Ir (space group Fm-3m), Sn on Ir's site at the intrinsic stacking fault on (111) by DFT (r2SCAN) (remark: this method missed its lab check) => Δγ per 1% of sites (dilute random solution estimate) -19.2 mJ/m²
zirconium (space group P63/mmc), S_Zr at the (0001) I2 stacking fault by DFT (r2SCAN) (remark: this method missed its lab check; the reference site may not be converged; a lower structure may be missing; may be too low, as whole planes slid) => Δγ per 1% of sites (dilute random solution estimate) -30.1 mJ/m²
Ru (space group P63/mmc), Mo on Ru's site at the I2 stacking fault on (0001) by DFT (r2SCAN) (remark: this method missed its lab check) => Δγ per 1% of sites (dilute random solution estimate) -3.3 mJ/m²
copper (space group Fm-3m), substitutional Co on the Cu site at the (111) extrinsic stacking fault by DFT (r2SCAN) (remark: this method missed its lab check) => Δγ per 1% of sites (dilute random solution estimate) 6.3 mJ/m²
indium monophosphide (space group F-43m), Ga_In at the (111) CTB, rotational twin, charge state 0 by r2SCAN (VASP) (remark: not checked against measurements; no larger than its uncertainty) => change in the fault energy per 1% of sites (of the In sites, estimated for a dilute random solution) 0.1 mJ/m²
titanium (space group P63/mmc), Ge_Ti at the (0001) I2 stacking fault by DFT (r2SCAN) (remark: this method missed its lab check; this method probably overstates the magnetism) => Δγ per 1% of sites (dilute random solution estimate) -25.4 mJ/m²
Os (space group P63/mmc), Mg on Os's site at the I2 stacking fault on (0001) by DFT (r2SCAN) (remark: this method missed its lab check; the reference site may not be converged) => Δγ per 1% of sites (dilute random solution estimate) -34.9 mJ/m²
platinum (space group Fm-3m), Co_Pt at the (111) intrinsic stacking fault by DFT (r2SCAN) (remark: this method missed its lab check; this method probably overstates the magnetism) => Δγ per 1% of sites (dilute random solution estimate) 1.8 mJ/m²
aluminium (space group Fm-3m), Ca_Al at the (111) intrinsic stacking fault by r2SCAN (VASP) (remark: this method missed its lab check) => Δγ per 1% of sites (dilute random solution estimate) -17.6 mJ/m²
metallic silver (space group Fm-3m), Mo_Ag at the (111) intrinsic stacking fault by DFT (r2SCAN) (remark: this method missed its lab check) => Δγ per 1% of sites (dilute random solution estimate) 1.4 mJ/m²
metallic rhodium (space group Fm-3m), Ir_Rh at the (111) CTB by DFT (r2SCAN) (remark: this method missed its lab check) => Δγ per 1% of sites (dilute random solution estimate) -0.1 mJ/m²
gold (space group Fm-3m), Se_Au at the (111) intrinsic stacking fault by DFT (r2SCAN) (remark: this method missed its lab check; a lower structure may be missing) => Δγ per 1% of sites (dilute random solution estimate) -6.6 mJ/m²